First-principles data

According to GW (G₀W₀@PBE), In3AlP2As2 (Pmm2) has a calculated minimum vertical band gap of 0.850 eV. According to rVV10, MoReS₄ (P6̄m2) has an average DOS within approximately ±0.2 eV of the Fermi level of 0.663 states/eV per atom. At the r²SCAN level, VIrO4 (I41md) shows a magnetization M of 0.31 μ_B/atom. At the PBE level, ordered W₀.₅Mo₀.₅N (Pmma) (+2.4% (010) biaxial strain, out-of-plane dimension fixed) shows an average nearest-neighbour interatomic distance of 2.217 angstrom, a smallest first-neighbour distance of molybdenum of 2.234 angstrom and a distance from Mo to its farthest first-shell neighbor of 2.248 angstrom. According to PET-OMAD-S (machine-learned potential), W₂MoS₉ (Cmmm) has a minimum optical phonon frequency ω_min at the Γ point (imaginary modes negative) of -125.6 cm^-1. At the PET-OMAD-S (machine-learned potential) level, NbZrN2 (P4/mmm) shows a cell volume per atom of 11.1 A^3/atom. According to GFN1-xTB (tight binding), InBGaAl₂P₅ (R3m) has a cell volume per atom of 20.7 A^3/atom. At the GW (G₀W₀@PBE) level, NaYF4 (R-3m) shows a calculated bandgap of 10.16 eV. According to SevenNet-l3i5 (machine-learned potential), LaRu₃Pb₂ (P6/mmm) (under 1.5 GPa pressure) has a cell volume per atom of 21.3 A^3/atom. At the PET-OMAD-S (machine-learned potential) level, ZnSiSb2 (P3m1) shows a ΔHf of 0.12 eV/atom. At the PBE level, HfCoSi (F4̄3m) shows an average DOS within approximately ±0.2 eV of the Fermi level of 1.780 states/eV per atom, an average vF of 1.651 10⁵ m/s and a max. atomic spin moment ms of 0.000 Bohr magnetons. At the PBEsol level, K₂AgTlF₆ (Fm3̄m) shows a cell volume per atom of 18.0 A^3/atom. At the HSE06 level, beta-Si3N4 (P63/m) shows a calculated bandgap of 5.76 eV. When Si3N4 (amorphous) is measured, the band gap is 5.0 eV (approximate value). According to PW91, Nb₂CN (Cmmm) has an average DOS within approximately ±0.4 eV of the Fermi level of 0.399 states/eV per atom. At the HSE06 level, cubic rubidium fluorosilicate (Fm3̄m) (-0.5% strain applied along the [001] axis) shows a calculated minimum vertical band gap of 9.140 eV. At the r²SCAN level, Ta₃Ge₅ (P4/mmm) shows a ΔHf of 0.32 eV/atom. At the PBE level, Ge₅Si₆C₅ (Cm) (under 4 GPa pressure) shows an average DOS within approximately ±0.4 eV of the Fermi level of 0.135 states/eV per atom. According to PBEsol, Pb₂Cd₂SnTe₅ (R3m) ((0001) in-plane biaxial strain of -0.75%) has a calculated bandgap of 0.00 eV. According to PBEsol, Na₂MgSn (P6₃/mmc) (+1% strain applied along the [0001] axis) has a mean transverse normal strain of -0.074 %. At the LDA level, CuPbAlAs₂ (Pmmm) shows a lattice constant a of 3.548 angstrom, a lattice parameter b of 4.965 angstrom, a unit-cell edge length c of 7.009 angstrom, a crystallographic density Dx of 6.018 g/cm³ and an average nearest-neighbour interatomic distance of 2.589 angstrom. At the PBEsol level, ordered NaTa₀.₅Nb₀.₅O₃ (P4/mmm) ((001) in-plane biaxial strain of -4.5%) shows a calculated minimum vertical band gap of 2.205 eV. At the LDA level, ScMn₅Sn₂C₂ (I4/mmm) shows a magnetization M of 0.97 μ_B/atom. According to PBEsol, SnGe2SiO8 (P-1) (+2% biaxial strain in the (001) plane) has a lattice constant a of 4.564 angstrom, a lattice parameter b of 5.408 angstrom, a unit-cell edge length c of 5.271 angstrom, a crystallographic density Dx of 5.866 g/cm³, an average nearest-neighbour interatomic distance of 1.858 angstrom and a smallest first-neighbour distance of oxygen of 1.802 angstrom. At the PBEsol level, RhCd2 (P4/mmm) (-0.8% biaxial strain in the (001) plane) (remark: without LO-TO splitting) shows a maximum zone-center phonon frequency (no LO-TO splitting) of 233 cm^-1.